Computed values

formula & symmetry & system & theory & remark & result \\
\hline
ZnMe2 adsorbed on Si(111), with one H on each top Si atom & - & molecularly adsorbed at 0.87 per nm² & HSE06-D3//r2SCAN+rVV10 & not checked against measurements & adsorption energy, defined as E(adsorbate/surface) − E(surface) − E(free adsorbate) -0.35 eV \\
polar o-Hf$_{0.5}$Zr$_{0.5}$O$_{2}$ with 6.25% of the cations replaced by Y and 1.56% of the O sites left vacant as compensation & - & (001) film, equibiaxial strain -3%, one SQS realization (Hf$_{15}$Zr$_{15}$Y$_{2}$O$_{63}$), lowest unconstrained path found for polarization switching in 32 f.u. & LDA & not checked against measurements; the path passes a structure below both polar states & energy barrier to polarisation reversal, ΔE$_{b}$ 26.4 meV per formula unit \\
clean copper (111) surface & - & reaction [C2H5S]* + Hf(NMe2)4 → NMe2* + [C2H5S]Hf(NMe2)3 (Hf(NMe2)4 = tetrakis(dimethylamido)hafnium) at a full inhibitor layer of ethanethiol (bound by EtSH → C2H5S* + ½ H2; 6.1 per nm²), A = 1.48 nm², P = 10 Pa & transition-state theory on rev-vdW-DF2//r2SCAN+rVV10 & not checked against measurements; a higher saddle may lie on the way; a surface atom is drawn up, over an unknown barrier; an inhibitor lifts off the surface, over an unknown barrier; from a constrained structure, not a true saddle; includes a rearrangement of the surface; the top may be a constrained point on the way into the layer; with estimated vibrations & Arrhenius activation energy of the reaction from the adsorbed state at 250 °C 2.72 eV; base-10 logarithm of the unimolecular rate constant from the adsorbed state in s⁻¹ at 250 °C -16.3; log10 k$_{r}$ (reverse reaction, k$_{r}$ in s⁻¹) at 250 °C 5.1; log10 of the reaction probability at 250 °C -32.2 \\
aqueous cleavage of the Si-O bond of Si(OPO(OH)2)(OSiH3)2-OSiH3 (a cluster model of SiO2) by HF with H3O⁺ & - & 3 additional explicit water molecules, 1 M preassociated etchant, associative pathway & ωB97M-V/SMD//B3LYP-D4 & this method missed its lab check & electronic energy of the pre-reaction complex with respect to the separated reactants -58.4 kJ mol⁻¹; ΔE$_{elec}$ of TS1 (Si–F formation, H transfer) vs. separated reactants -33.1 kJ mol⁻¹; first-intermediate (adduct) electronic energy relative to the free reactants -59.9 kJ mol⁻¹; relative electronic energy of TS2 (H transfer, separated reactants as zero) -48.7 kJ mol⁻¹; electronic energy of the second reaction intermediate (adduct) measured from the reactants at infinite separation -56.0 kJ mol⁻¹; relative electronic energy of TS3 (Si-O scission, separated reactants set to zero) -52.8 kJ mol⁻¹ \\
gaseous GeMe3(OAc) & - & name: (acetato)trimethylgermane & ωB97M-V without VV10//ωB97X-D3(BJ) & - & dipole moment 1.89 D \\
gaseous Al(SiMe3)Cl2⁺ & - & doublet, cation of: dichloro(trimethylsilyl)aluminium & ωB97X-D3(BJ) & - & zero point energy (ZPE) 3.124 eV \\
clean molybdenum (110) surface & - & trimethylgallium adsorbed on a full inhibitor layer of butanethiol (bound by BuSH → C4H9S* + ½ H2; 5.9 per nm²), less one molecule per cell,, lateral cell area: 1.54 nm² & r2SCAN+rVV10 & not checked against measurements & molecular adsorption energy, E(surface + molecule) − E(surface) − E(molecule) -0.37 eV \\
the reaction AlCpCl* → AlCl* + (Cp)* on Al/Ni-terminated NiAl(110) & - & - & harmonic transition-state theory on r2SCAN+rVV10//rev-vdW-DF2 & the same calculation in rev-vdW-DF2 missed its lab check on barriers & log10 k$_{fwd}$ (s⁻¹) at 200 °C 9.7; log10 k$_{fwd}$ (s⁻¹) at 300 °C 10.1; log10 k$_{fwd}$ (s⁻¹) at 400 °C 10.4; log10 of the reverse rate constant in s⁻¹ at 300 °C, per site at unit coverages 10.3 \\
CuAu-I ordered InGaAs$_{2}$ & - & Mn-on-Ga substitution, ordered alloy, lowest-energy configuration for each charge state & DD-r2SCAN & not checked against measurements & minimum principal component of the elastic dipole tensor, charge state -1, Fermi level at the valence band maximum (positive for expansion) 1.3 eV; intermediate principal value of the elastic dipole tensor (positive = expansive) for charge state -1, Fermi level at the VBM 1.3 eV; most positive principal value of the elastic dipole tensor for charge state -1, Fermi level pinned at the VBM (positive for an expansive defect) 2.7 eV \\
model native oxide of Mo: a-MoO$_{3}$, 4.1 OH nm⁻² & - & reaction O-H* + Hf(MeCp)2Me(OMe) → O-Hf(MeCp)2Me* + MeOH (Hf(MeCp)2Me(OMe) = methoxo(methyl)bis(methylcyclopentadienyl)hafnium), lateral cell area: 1.46 nm² & rev-vdW-DF2//r2SCAN+rVV10 & r2SCAN+rVV10 missed its lab check on barriers; a lower, reacted state exists; an electron probably moves on adsorption; from a constrained structure, not a true saddle; one patch of a glass that a learned potential made & energy barrier with respect to the adsorbed state 0.13 eV \\
LiSnS$_{2}$ (lithium tin sulfide) & R$\bar{3}$m, No. 166 & r2SCAN-relaxed structure & PBEsol + Boltzmann transport with a constant relaxation time & the same calculation in r2SCAN missed its lab check on Hall coefficients for a constant mean free path; the lattice has imaginary phonons at 295 K in one or more functionals; the mean Hall coefficient's sign depends on the scattering that is assumed & low-field ordinary Hall constant at 295 K for a field applied along the a direction (positive if hole-like) 0.874 ×10⁻¹⁰ m³/C; ordinary Hall coefficient R$_{0}$ in the low-field limit (T = 295 K, H ∥ c, negative for electrons) -3.78 ×10⁻¹⁰ m³/C; directional mean of the ordinary Hall coefficient for ω$_{cτ}$ ≪ 1 at 295 K (R$_{H}$ < 0 for electrons) -0.678 ×10⁻¹⁰ m³/C \\
interstitial C at the asymmetric 70° grain boundary (10 -6 -4 1)/(8 -6 -2 -9) in hcp Ru & - & site ranked 69 of 94 from the most stable by a learned potential, 0.99 solute atoms per nm² & r2SCAN & - & closest C-Ru approach 1.91 Å; carbon solute charge by Bader partitioning -0.71 e; carbon solute atomic volume from Voronoi tessellation 10.1 Å3 \\
cyclo[C(CH3)(O)CHCHCHCH] adsorbed on Pt(111) & - & - & rev-vdW-DF2 & - & Bader charge on the adsorbate (net) -0.23 e; ΔΦ (after minus before adsorption) at one adsorbate per 1.29 nm² -0.91 eV; maximum harmonic vibrational wavenumber of the adsorbate 3075 1/cm \\
wz-AlN with a cation-site In concentration of 33.3% & - & (0001)-oriented film at -1% biaxial strain, single Al$_{32}$In$_{16}$N$_{48}$ special quasirandom structure, monodomain & LDA & not checked against measurements & elastic constant C$_{11}$ 336 GPa; elastic constant C$_{12}$ 144 GPa; elastic constant C$_{13}$ 111 GPa; elastic constant C$_{33}$ 355 GPa; elastic constant C$_{44}$ 82 GPa \\
lone rhodium atom adsorbed on the (100) plane of its own fcc crystal (Rh) & - & ideal, unreconstructed surface & r2SCAN & not checked against measurements; may include the magnetism of the slab's underside; uses lower magnetic states in which it wasn't relaxed & ν* (Vineyard) 2.7 THz; magnitude of the imaginary frequency at the saddle point 2.3 THz \\
Al,Ta-codoped polar orthorhombic ZrO$_{2}$ (Pca2₁) with 6.25% Al and 6.25% Ta on the cation sites & - & (001) epitaxial film, -2% biaxial strain, alloy modeled by one Zr$_{28}$Al$_{2}$Ta$_{2}$O$_{64}$ SQS & r2SCAN+rVV10 & - & Q$_{Bader}$(Al), mean 2.60 e; Q$_{Bader}$(Zr), mean 2.69 e; Q$_{Bader}$(Ta), mean 3.03 e; Q$_{Bader}$(O), mean -1.35 e \\
Si dangling bond (backed by two N and one O) with Sb in place of the Si near the interface of SiO2 on Si3N4 & - & within non-crystalline Si$_{3}$N$_{4}$, 0.7 Å from interface no. 2 & r2SCAN & one site in one model; the glass itself may hold the carrier; the same calculation in HSE06 missed its lab check & -1/-2 CTL referenced to the VBM of amorphous Si$_{3}$N$_{4}$ 2.93 eV \\
an extra Ta atom in amorphous Ta2N & - & relaxed from the largest voids, mean over sites & r2SCAN & not checked against measurements; a learned potential made the glass; the glass settled further at some sites & solution energy with bulk tantalum as the reference state 0.11 eV \\
HfZrO4 & Pc & C on O's site, polar orthorhombic phase, Hf and Zr in alternate (001) planes, charge +1, spin 1/2, on the O site with 2 Hf and 2 Zr at a mean 2.19 Å, about C1 symmetry, nucleus: O with 2 Zr at 2.04 to 2.27 Å and 1 Hf at 2.08 Å, 2.57 Å from the atom with the most spin & HSE06 & this charge is never the stable one & N$_{p}$↑ − N$_{p}$↓ in the atom's PAW sphere 0.028 electrons \\
(Al, Ta)-codoped t-HfO$_{2}$ (P42/nmc) with dopants on 6.25% and 6.25% of cation sites, respectively & - & zero stress, one Hf$_{28}$Al$_{2}$Ta$_{2}$O$_{64}$ special quasirandom structure (SQS) & LDA & not checked against measurements; the tetragonal cell is distorted, and is tetragonal only on average & one third of the trace of the optical dielectric tensor 5.09 \\
a-InZnO (In:Zn = 1:3) & - & O atom (bonded to 2 In and 2 Zn; 2.90 Å from the defect) at an O vacancy (charge 0; the missing O was bonded to 1 In and 3 Zn; nearest metals Zn at 1.7 Å, Zn at 1.8 Å, In at 2.0 Å, Zn at 2.4 Å and In at 3.3 Å) & LAK on r2SCAN geometries & such values missed their lab check; a learned potential made the glass & C_Q (e²qQ/h) of ¹⁷O 2.51 MHz \\
beta-Ga$_{2}$O$_{3}$ & C2/m, No. 12 & Ga vacancy, at the Ga site with 4 O neighbors (average distance 1.84 Å), spin moment 2 μB in the -1 charge state and 1 μB in the -2 charge state, with the -1 charge state in a metastable structure & DD-r2SCAN & one charge is never the lowest (negative U); the host also self-traps holes; from an extrapolated curve; such barriers missed their lab check, and real ones can be far lower & classical hole-capture energy barrier from the crossing of the configuration-coordinate curves, initial charge -2 0.22 eV \\
tetragonal ZrO$_{2}$ & - & Se-on-O substitution & r2SCAN & this charge state isn't settled & nearest-neighbour distance d$_{NN}$ of Se (neighbour: O), charge +6 1.75 Å; Se displacement from the ideal lattice site, charge state +6 1.96 Å; nearest-neighbour distance d$_{NN}$ of Se (neighbour: O), charge +2 1.86 Å; Se displacement from the ideal lattice site, charge state +2 0.45 Å; nearest-neighbour distance d$_{NN}$ of Se (neighbour: Zr), charge 0 2.46 Å; Se displacement from the ideal lattice site, charge state 0 0.35 Å \\
Ga-doped tetragonal (P42/nmc) ZrO$_{2}$ with Ga on 12.5% of cation sites and compensating vacancies on 3.12% of O sites & - & 0% biaxial strain relative to the polar phase's (001) plane, lowest-energy orientation for this phase, one Zr$_{28}$Ga$_{4}$O$_{62}$ SQS cell & LDA & not checked against measurements; the tetragonal cell is distorted, and is tetragonal only on average & shortest axis of the pseudocubic unit cell 5.002 Å; second-longest pseudocubic lattice parameter 5.026 Å; longest pseudocubic lattice parameter 5.191 Å \\